anisotropic Eliashberg theory in r²SCAN gives Ti₂TaMoC₄ (space group P2/m, #10) a superconducting temperature by anisotropic Eliashberg theory in r2SCAN of 10.8 K.